Computed values

## BaAlBi2 [P4/nmm]
r2SCAN+rVV10 results
interband imaginary permittivity ε″ at 3 eV: 12
interband imaginary permittivity ε″ at 5 eV: 7.2